## ScTi2Al intermetallic [Cmcm]
PBE results
crystallographic density Dx: 3.80 g/cm^3
energy above the lowest-energy combination of other phases: 72 meV/atom
cohesive energy Ec: 4.73 eV per atom
density of states at the Fermi energy: 1.45 per eV per atom